First-principles data

[r²SCAN+rVV10] Ge₂₀Sb₂₆Se₅₄ glass (at.%) (remark: a learned potential made the glass): mean Born charge (Ge) = 2.29 e, mean Born charge (Sb) = 2.44 e, mean Born charge (Se) = -2.04 e
[r²SCAN+rVV10] Ge₃₄Sb₁₃Te₂₃S₃₀ glass (at.%) (remark: a learned potential made the glass): mean Born charge (Ge) = 2.23 e, mean Born charge (S) = -2.36 e, mean Born charge (Sb) = 2.53 e, mean Born charge (Te) = -1.93 e
[r²SCAN+rVV10] (B₂O₃)₀.₃₉₉(MgO)₀.₄₃₄(SiO₂)₀.₁₆₈ glass (remark: a learned potential made the glass): mean Born charge (B) = 2.15 e, mean Born charge (Mg) = 2.04 e, mean Born charge (O) = -1.59 e, mean Born charge (Si) = 3.19 e
[r²SCAN+rVV10] (TiO₂)₀.₆₂(PbO)₀.₃₈ glass (remark: a learned potential made the glass): mean Born charge (O) = -2.62 e, mean Born charge (Pb) = 3.28 e, mean Born charge (Ti) = 4.84 e
[r²SCAN+rVV10] amorphous B55Al24Ge12Si9 oxide (remark: a learned potential made the glass; the cells have voids): mean Born charge (Al) = 2.75 e, mean Born charge (B) = 2.19 e, mean Born charge (Ge) = 3.20 e, mean Born charge (O) = -1.57 e, mean Born charge (Si) = 3.25 e
[r²SCAN+rVV10] amorphous Sn66Mg25Si9 oxide (remark: a learned potential made the glass): mean Born charge (Mg) = 2.16 e, mean Born charge (O) = -1.99 e, mean Born charge (Si) = 3.34 e, mean Born charge (Sn) = 4.00 e
[r²SCAN+rVV10] amorphous Si21Ge15Te56Se8 (remark: a learned potential made the glass): mean Born charge (Ge) = 1.86 e, mean Born charge (Se) = -1.62 e, mean Born charge (Si) = 1.95 e, mean Born charge (Te) = -1.01 e
[r²SCAN+rVV10] Ge₄₃Si₁₉Te₃₈ glass (at.%) (remark: a learned potential made the glass): mean Born charge (Ge) = 1.01 e, mean Born charge (Si) = 0.85 e, mean Born charge (Te) = -1.57 e
[r²SCAN+rVV10] (La₂O₃)₀.₂₄₂(HfO₂)₀.₄₁(ZrO₂)₀.₃₄₈ glass (remark: a learned potential made the glass): mean Born charge (Hf) = 4.86 e, mean Born charge (La) = 4.23 e, mean Born charge (O) = -2.58 e, mean Born charge (Zr) = 5.01 e
[r²SCAN+rVV10] (SiO₂)₀.₅₅(MgO)₀.₄₅ glass (remark: a learned potential made the glass): mean Born charge (Mg) = 2.02 e, mean Born charge (O) = -1.68 e, mean Born charge (Si) = 3.08 e
[r²SCAN+rVV10] amorphous Ge37S50Se13 (remark: a learned potential made the glass): mean Born charge (Ge) = 2.50 e, mean Born charge (S) = -1.53 e, mean Born charge (Se) = -1.21 e
[r²SCAN+rVV10] amorphous Si68P20K12 oxide (remark: a learned potential made the glass): mean Born charge (K) = 1.20 e, mean Born charge (O) = -1.56 e, mean Born charge (P) = 3.32 e, mean Born charge (Si) = 3.21 e
[r²SCAN+rVV10] As₁₀Se₆₀S₃₀ glass (at.%) (remark: a learned potential made the glass): mean Born charge (As) = 1.55 e, mean Born charge (S) = -0.40 e, mean Born charge (Se) = -0.06 e
[r²SCAN+rVV10] amorphous Si67La19Ti14 oxide (remark: a learned potential made the glass): mean Born charge (La) = 3.97 e, mean Born charge (O) = -1.85 e, mean Born charge (Si) = 3.36 e, mean Born charge (Ti) = 3.97 e
[r²SCAN+rVV10] amorphous Zr50Ta19Ti17Al14 oxide (remark: a learned potential made the glass): mean Born charge (Al) = 3.20 e, mean Born charge (O) = -2.49 e, mean Born charge (Ta) = 6.19 e, mean Born charge (Ti) = 4.73 e, mean Born charge (Zr) = 5.22 e
[r²SCAN+rVV10] an amorphous solid of 12.1% Na2O, 13.5% K2O, 15.9% BaO, 4.3% Al2O3, 54.2% P2O5 by moles (remark: a learned potential made the glass): mean Born charge (Al) = 2.93 e, mean Born charge (Ba) = 2.65 e, mean Born charge (K) = 1.22 e, mean Born charge (Na) = 1.13 e, mean Born charge (O) = -1.50 e, mean Born charge (P) = 3.33 e
[r²SCAN+rVV10] (In₂O₃)₀.₃₁₅(Ga₂O₃)₀.₂₆(ZnO)₀.₄₂₅ glass (remark: a learned potential made the glass): mean Born charge (Ga) = 2.94 e, mean Born charge (In) = 3.19 e, mean Born charge (O) = -2.07 e, mean Born charge (Zn) = 2.14 e
[r²SCAN+rVV10] amorphous Ta52Ga26Zn22 oxide (remark: a learned potential made the glass): mean Born charge (Ga) = 3.24 e, mean Born charge (O) = -2.30 e, mean Born charge (Ta) = 5.87 e, mean Born charge (Zn) = 2.29 e
[r²SCAN+rVV10] amorphous As44Se56 (remark: a learned potential made the glass): mean Born charge (As) = 1.50 e, mean Born charge (Se) = -1.18 e
[r²SCAN+rVV10] (SiO₂)₀.₅₇₁(La₂O₃)₀.₁₄₃(ZrO₂)₀.₂₈₆ glass (remark: a learned potential made the glass): mean Born charge (La) = 4.08 e, mean Born charge (O) = -2.08 e, mean Born charge (Si) = 3.38 e, mean Born charge (Zr) = 4.78 e
[r²SCAN+rVV10] (ZrO₂)₀.₆₃₇(TiO₂)₀.₂₄₆(Y₂O₃)₀.₁₁₇ glass (remark: a learned potential made the glass): mean Born charge (O) = -2.58 e, mean Born charge (Ti) = 4.92 e, mean Born charge (Y) = 3.97 e, mean Born charge (Zr) = 5.20 e
[r²SCAN+rVV10] Si₀.₆₂B₀.₂₈Al₀.₁O₀.₅₂₅N₀.₈₅₇ glass (remark: a learned potential made the glass): mean Born charge (Al) = 2.71 e, mean Born charge (B) = 2.10 e, mean Born charge (N) = -2.23 e, mean Born charge (O) = -1.90 e, mean Born charge (Si) = 3.28 e
[r²SCAN+rVV10] amorphous In70Si21Zn9 oxide (remark: a learned potential made the glass): mean Born charge (In) = 3.25 e, mean Born charge (O) = -2.02 e, mean Born charge (Si) = 3.24 e, mean Born charge (Zn) = 2.15 e
[r²SCAN+rVV10] Hf₀.₅Al₀.₂₅La₀.₂₅O₁.₄₇₆N₀.₁₈₂ glass (remark: a learned potential made the glass): mean Born charge (Al) = 2.87 e, mean Born charge (Hf) = 4.73 e, mean Born charge (La) = 4.19 e, mean Born charge (N) = -2.88 e, mean Born charge (O) = -2.43 e
[r²SCAN+rVV10] Si₀.₆₃Y₀.₃₇O₁.₀₆₄N₀.₅₀₁ glass (remark: a learned potential made the glass): mean Born charge (N) = -2.39 e, mean Born charge (O) = -2.04 e, mean Born charge (Si) = 3.19 e, mean Born charge (Y) = 3.68 e
[r²SCAN+rVV10] Al₀.₆Si₀.₄O₀.₆₈N₀.₆₈ glass (remark: a learned potential made the glass): mean Born charge (Al) = 2.76 e, mean Born charge (N) = -2.31 e, mean Born charge (O) = -1.97 e, mean Born charge (Si) = 3.14 e
[r²SCAN+rVV10] amorphous Zn74Hf15Sn11 oxide (remark: a learned potential made the glass): mean Born charge (Hf) = 4.85 e, mean Born charge (O) = -2.18 e, mean Born charge (Sn) = 4.00 e, mean Born charge (Zn) = 2.14 e
[r²SCAN+rVV10] (La₂O₃)₀.₄₄₂(Nb₂O₅)₀.₃₂₇(BaO)₀.₂₃ glass (remark: a learned potential made the glass): mean Born charge (Ba) = 2.84 e, mean Born charge (La) = 4.18 e, mean Born charge (Nb) = 5.19 e, mean Born charge (O) = -2.42 e
[r²SCAN+rVV10] amorphous B46H29C15N10 at 2.484 g/cm³ (remark: a learned potential made the glass; the glass is under strong stress): mean Born charge (B) = 0.80 e, mean Born charge (C) = -1.16 e, mean Born charge (H) = 0.05 e, mean Born charge (N) = -2.00 e
[r²SCAN+rVV10] amorphous Ta40Ba31Ti17Ge12 oxide (remark: a learned potential made the glass): mean Born charge (Ba) = 2.86 e, mean Born charge (Ge) = 3.61 e, mean Born charge (O) = -2.24 e, mean Born charge (Ta) = 5.45 e, mean Born charge (Ti) = 4.36 e
[r²SCAN+rVV10] (SiO₂)₀.₈₆(GeO₂)₀.₁₄ glass (remark: a learned potential made the glass): mean Born charge (Ge) = 3.20 e, mean Born charge (O) = -1.61 e, mean Born charge (Si) = 3.22 e
[r²SCAN+rVV10] amorphous In70Mg20Sn10 oxide (remark: a learned potential made the glass): mean Born charge (In) = 3.20 e, mean Born charge (Mg) = 2.07 e, mean Born charge (O) = -2.10 e, mean Born charge (Sn) = 3.93 e